Computed values

DFT-PBEsol gives tetragonal SnAg (P4mm, No. 99) (remark: doubtful) an electronic density of states near the Fermi level (within about 0.2 eV) of 0.309 states/eV per atom and a total energy with respect to the CsCl structure type of -51.04 meV atom⁻¹. PBEsol0 gives monoclinic S (C2/c, No. 15) (at p = 4 GPa) a theoretical band gap Eg of 3.57 eV. In experiments on S (orthorhombic, Fddd) at ambient pressure, the band gap is 2.6 eV. DFT-PBEsol gives tetragonal AgY4Mg3 (P4/mmm, No. 123) a mean atomic volume of 25.5 Å³ per atom. rev-vdW-DF2 gives monoclinic GaPdCa (P2_1/c, No. 14) an electronic density of states near the Fermi level (within about 0.4 eV) of 0.419 states/eV per atom. DFT-HSE06 predicts that rhombohedral Sc6TeO12 (R-3, No. 148) (at p = 4 GPa) has a theoretical lowest direct bandgap of 5.656 eV and an optical transition energy (median) of 10.54 eV. DFT-r2SCAN gives CoPt2Cu2 (P-3m1) (+2.4% uniaxial strain along [0001]) a theoretical band gap Eg of 0.00 eV. SCAN+rVV10 gives orthorhombic Ir2TiB4 (Immm, No. 71) an electronic density of states near the Fermi level (within about 0.2 eV) of 0.278 states/eV per atom. DFT-PBEsol predicts that tetragonal TaRuPb2O6 (P4/mmm, No. 123) (at p = 5 GPa) has a mean atomic volume of 12.4 Å³ per atom. r2SCAN+SOC predicts that rhombohedral CdMgSSe (R3m, No. 160) (lattice parameters set to MgZnSSe values) has an average electron effective mass of 0.20 m_e. DFT-r2SCAN gives rhombohedral Al3In4As4P3 (R3m, No. 160) a harmonic mean of the directional hole effective masses of 0.216 m_e. mBEEF predicts that trigonal Bi2Zn (P-3m1, No. 164) (remark: doubtful) has an electronic density of states near the Fermi level (within about 0.2 eV) of 0.421 states/eV per atom. DSH gives tetragonal MnBeS2 (I-42d, No. 122) (at p = 4.5 GPa) a theoretical lowest direct bandgap of 4.127 eV, a largest local spin magnetic moment μ_spin of 4.541 μ_B and an optical transition energy (median) of 9.421 eV. rSCAN gives orthorhombic Ni2PtMn3 (Pmma, No. 51) an electronic density of states near the Fermi level (within about 0.4 eV) of 0.346 states/eV per atom, an electron spin polarization in an energy window around EF of -11.54 % and a largest local spin magnetic moment μ_spin of 3.882 μ_B. DFT-r2SCAN predicts that orthorhombic Sn2NiCu4Ag (Pmm2, No. 25) (-1% strain applied along the [010] axis) has an electronic density of states near the Fermi level (within about 0.2 eV) of 0.340 states/eV per atom, a ΔE vs. the undeformed cell of 0.473 meV atom⁻¹ and a uniaxial stress (+ tensile, − compressive) of -1.083 GPa. vdW-DF2 predicts that Ni7Nb6 μ phase (remark: doubtful: it includes the strain energy of another functional's geometry) has a formation enthalpy of -0.15 eV per atom. DFT-PBEsol gives La3Y3P2As4 (C2) (-1.5% uniaxial strain along [010]) an electronic density of states near the Fermi level (within about 0.4 eV) of 0.168 states/eV per atom, a ΔE vs. the undeformed cell of 1.906 meV atom⁻¹ and a uniaxial stress (+ tensile, − compressive) of -1.570 GPa.